Simulation summary

crystal; space group; system; theory; remark; result
HfZrO4; Pc; -; r2SCAN; -; "unit-cell edge length a 5.069 Å; b 5.043 Å; unit-cell edge length c 5.253 Å"
PtSi2C2Sn; Imm2; (010) surface plane, 4.8 Å slab; CHGNet 0.3.0 (machine-learned potential); -; surface energy 1.26 J/m2
ordered Cs0.5K0.5Sn2Cl5; I422; -; PET-OMAD-S (machine-learned potential); -; Debye temperature (elastic) 140.4 K
NbWS3Se; P3m1; neutral selenium on the tungsten site, 24-atom supercell, elemental reference states; LDA; doubtful: it includes the strain energy of another functional's geometry; defect formation enthalpy ΔHf 5.15 eV
TaMoSe4; P-6m2; neutral Mo vacancy, 24-atom cell, from the pure elements; PET-MAD-S 1.6 (machine-learned potential); doubtful: it includes the strain energy of another functional's geometry; defect formation enthalpy ΔHf 5.11 eV
SrSi2; Pnma; neutral strontium monovacancy (9-fold site), calculated in a cell of 24 atoms; HSE06; doubtful; "total spin moment per cell 0.500 μB; maximum site-projected spin moment 0.064 μB"
Ti2SiGe; Pmmm; -; r2SCAN; -; mean density of states in a window of roughly ±0.4 eV centred on EF 0.569 states/eV per atom
Al4As3P; Pm; -; PBE; -; "unit-cell edge length a 4.009 Å; b 8.027 Å; unit-cell edge length c 5.667 Å; density 3.311 g/cm3; average nearest-neighbor distance 2.436 Å; avg. distance from P to its 4 NNs 2.406 Å"